First-principles data

Crystal  Case  Method  Remark  Enthalpy change from the free reactants at 298 K [kJ mol⁻¹]
reactant complex (RC) for Si(OCH3)3(CH2CH2CH3) + SiH3OH → Si(OCH3)2(OSiH3)(CH2CH2CH3) + CH3OH in the gas phase  singlet; second reactant: a molecular model of a lone silanol, in its smallest model; surface modeled: silica  PBE0-D3(BJ)//ωB97X-D3(BJ)  not checked against measurements  -33.4
complex between the products Si(OH)(CH3)3 and SiCl(OSiH3)3 of the gas-phase reaction of SiCl(CH3)3 with Si(OH)(OSiH3)3  singlet; second reactant: a molecular model of a lone silanol; surface modeled: silica  PBE0-D3(BJ)//ωB97X-D3(BJ)  not checked against measurements  -3.1
prereaction complex for gas-phase formation of Al(CH3)2(OOH) and HCl from Al(CH3)2Cl and H2O2 by protonolysis  in the singlet electronic state  PBE0-D3(BJ)//ωB97X-D3(BJ)  not checked against measurements  -82.9
product complex for the gas-phase ligand-exchange reaction Ni(CH2CHCH2)2 + AlH3 → NiH(CH2CHCH2) + AlH2(CH2CHCH2)  in the singlet electronic state  ωB97M-V//ωB97X-D3(BJ)  not checked against measurements  -121.0
the reactant complex of the gas-phase abstraction PtCl2(CO)2 + SiCl3 → PtCl(CO)2 + SiCl4  doublet  PBE0-D3(BJ)//ωB97X-D3(BJ)  not checked against measurements; strong spin-orbit coupling is left out  -66.9
gas-phase complex of C6H5NH2 with Si(O)(OSiH3)2 prior to their reaction to form Si(OH)(OSiH3)2(NHC6H5)  singlet; second reactant: a molecular model of a silanone, which is an Si=O; surface modeled: silica  PW6B95-D3(BJ)//ωB97X-D3(BJ)  not checked against measurements  -129.9
entrance-channel complex of the gas-phase Al(CH3)2Cl + Al(C2H5)3 → Al(C2H5)(CH3)Cl + Al(C2H5)2(CH3) exchange reaction  in the singlet electronic state  ωB97M-V//ωB97X-D3(BJ)  not checked against measurements  -103.8
the reactant complex of the gas-phase abstraction Al(CH3CH(CH3)O)(CH3)2 + CH3 → Al(CH3CH(CH2)O)(CH3)2 + CH4  doublet  r²SCAN-D4//ωB97X-D3(BJ)  not checked against measurements  -29.8
reactant complex of the gas-phase reaction HfCp2Cl2 + B(OH)(OSiH3)2 → Hf(OB(OSiH3)2)Cp2Cl + HCl  singlet; second reactant: a molecular model of boron's hydroxyl; surface modeled: silica  ωB97M-V//ωB97X-D3(BJ)  not checked against measurements  -32.0
pre-reaction complex of the gas-phase silylation CuCl + SiHCl3 → Cu(SiCl3) + HCl  in the singlet electronic state  r²SCAN-D4//ωB97X-D3(BJ)  not checked against measurements  -100.9
an intermediate of the gas-phase ligand exchange Rh(acac)(cod) + Al(CH3)3 → Rh(CH3)(cod) + Al(acac)(CH3)2  singlet, with both the old and the new bonds; acac: acetylacetonate, cod: 1,5-cyclooctadiene  r²SCAN-D4//ωB97X-D3(BJ)  not checked against measurements  -80.8
reactant complex of the gas-phase ligand exchange Rh(acac)(cod) + Zn(C2H5)2 → Rh(C2H5)(cod) + Zn(C2H5)(acac)  singlet; acac: acetylacetonate, cod: 1,5-cyclooctadiene  PW6B95-D3(BJ)//ωB97X-D3(BJ)  not checked against measurements  -46.3